Computed values

## the Σ9 (114)[1-10] symmetric tilt grain boundary in bcc Mo, pulled along its normal at 0 K with the lateral lattice held, 36-site bicrystal 4.5 Å across at its narrowest with boundaries 14 Å apart
DFT-PBEsol results
remark: not checked against measurements
change in the ideal tensile strength from the perfect crystal's (that being pulled the same way in its smallest cell): -30.0 %